Crystal  Space group  Functional  Remark  E_f [eV atom⁻¹]
ordered Hf₀.₅Zr₀.₅N  Pmmn, #59  MACE-MPA-0 (machine-learned potential)  -  -1.75
CuAsBr₄  C2/m, #12  r2SCAN+D3(BJ)  doubtful: it includes the strain energy of another functional's geometry  -0.53